Q: What does DFT (PBEsol) give for Ag2HgGeS2Te2 [Aem2] (remark: doubtful: two programs disagree under PBEsol)?
A: The imaginary part of the refractive index at 589 nm is 1.170.